Calculated properties

hexagonal Y2RuIn3 (P63/mmc) was studied in HSE12s, where its electronic DOS in a window of about ±0.4 eV centered on the Fermi energy equals 0.418 states/eV per atom.